KCaP (P4/nmm)
functional: r²SCAN
harmonic mean of the directional hole effective masses: 1.417 m_0

SrCd2C3N6 (C2/m)
functional: LDA
harmonic mean of the directional hole effective masses: 1.103 m_0
maximum phonon frequency at Γ (simulation cell): 2075 cm^-1
excess enthalpy over a mechanical mixture of R-3m CdCN2 and R-3m SrCN2: 2.199 meV/atom

Li2ZrSe3 (C2/m)
functional: r²SCAN
harmonic mean of the directional hole effective masses: 0.434 m_0
maximum phonon frequency at Γ (simulation cell): 300.9 cm^-1

NaCdGaTe3 (Cm)
functional: LDA
harmonic mean of the directional hole effective masses: 0.847 m_0

SrMg2Se3 (Immm)
functional: r2SCAN+D3(BJ)
harmonic mean of the directional hole effective masses: 0.428 m_0

SnBr2I2 (C2/c)
functional: r2SCAN+D3(BJ)
harmonic mean of the directional hole effective masses: 2.073 m_0

PoGa2Se4 (I4/m)
functional: LDA
harmonic mean of the directional hole effective masses: 0.634 m_0
modulus of rigidity (Hill average): 21.92 GPa
Young's modulus E in the Hill approximation: 51.57 GPa
elastic tensor component C11: 55.74 GPa
elastic tensor component C12: -1.58 GPa

NaMgBN2 (I-4m2)
functional: LDA
harmonic mean of the directional hole effective masses: 1.419 m_0

BaSnN2 (I-42d)
functional: r²SCAN
harmonic mean of the directional hole effective masses: 1.361 m_0

AgZnAlSe3 (Cm)
functional: PBEsol
harmonic mean of the directional hole effective masses: 0.847 m_0
modulus of rigidity (Hill average): 21.39 GPa
Young's modulus E in the Hill approximation: 57.56 GPa
νH: 0.345
speed of sound (longitudinal, polycrystalline): 4.197 km s⁻¹

BaLa2O4 (Fd-3m)
functional: PBEsol
harmonic mean of the directional hole effective masses: 1.298 m_0
modulus of rigidity (Hill average): 28.19 GPa
Young's modulus E in the Hill approximation: 76.92 GPa
elastic tensor component C11: 119.2 GPa
elastic tensor component C12: 82.30 GPa

YHgNS (R-3m)
functional: r2SCAN+D3(BJ)
harmonic mean of the directional hole effective masses: 0.302 m_0